Y2AlCrO6 (P21/c) by r2SCAN+U -> K_0 209 GPa